According to HSE06, TiSiO4 (titanium orthosilicate) (Pmmm, No. 47) ((001) biaxial strain, ε = -1%) has a calculated smallest valence-to-conduction band gap at the same k-point of 2.913 eV.
According to r²SCAN, Ag3Ga2 (C2/m, No. 12) has a formation energy from the elements of 0.11 eV per atom.
At the AM05 level, YPd2Sn2 (P4/nmm, No. 129) shows a DOS near EF (about ±0.2 eV) of 0.522 states/eV per atom.
According to LDA, C18H10Cl2N2 (P2_1/c, No. 14) has a calculated energy band gap of 2.04 eV.